Computed values

Formula; Functional; dTS(ad–Mo), shortest, lowest-barrier hop [angstrom]; Adatom z coordinate at the saddle point of the easiest hop, with the clean surface's topmost atom at z = 0 [angstrom]; net atomic charge from Bader analysis at the saddle of the easiest hop [e]; Magnitude of the adatom's Hirshfeld spin moment at the transition state of the lowest-barrier hop [μ_B]
one Ag adatom on strained Mo(110) (εxx = εyy = +1.5%); r2SCAN+rVV10; 2.70; 2.26; -0.23; 0.00